Simulation summary

[r2SCAN+rVV10] adsorbate-free Cu(111), N atom (in a molecule with no bond to the surface; bonded to 3 C) of intact adsorbed NEt3, surface coverage 1.14 nm⁻²: distance from N to its nearest bonded C neighbour = 1.44 angstrom, longest N-C bond distance = 1.45 angstrom, height above the topmost non-hydrogen atom of the adsorbate-free surface = 3.5 angstrom
[r2SCAN+rVV10] α-cristobalite SiO2(101) surface with 2.4 OSi(CH3)3 and 2.4 OH groups per nm², N atom (in a molecule with no bond to the surface; bonded to 2 C) of intact adsorbed 1,2,4-triazole, surface coverage 0.61 nm⁻² (remark: one of several forms of this termination): distance from N to its nearest bonded C neighbour = 1.32 angstrom, longest N-C bond distance = 1.35 angstrom, height above the topmost non-hydrogen atom of the adsorbate-free surface = 0.7 angstrom
[r2SCAN+rVV10] adsorbate-free Mo(110), N atom (in C4H11NSi; bonded to 2 C and Si, and to Mo of the surface) of reacted SiH3(NEt2) (split into C4H11NSi (on Mo) and 2 × H (on Mo)), surface coverage 0.89 nm⁻² (remark: other products may be lower): distance from N to its nearest bonded C neighbour = 1.47 angstrom, longest N-C bond distance = 1.49 angstrom, nitrogen–silicon bond length = 1.85 angstrom, bond length between adsorbate N and surface Mo = 2.30 angstrom, height above the topmost non-hydrogen atom of the adsorbate-free surface = 2.3 angstrom
[r2SCAN+rVV10] clean, dimerized Si0.5Ge0.5(100) with p(2x2) dimer buckling, N atom (bonded to 2 C and Hf; one of 2 alike) of intact adsorbed HfCp(NMe2)3, surface coverage 0.82 nm⁻² (remark: one random arrangement of the alloy; partly dissociated, with a bond stretched by over 18%; at best metastable, as a reacted form is lower): distance from N to its nearest bonded C neighbour = 1.44 angstrom, longest N-C bond distance = 1.45 angstrom, nitrogen–hafnium bond length = 2.05 angstrom, height above the topmost non-hydrogen atom of the adsorbate-free surface = 2.3 angstrom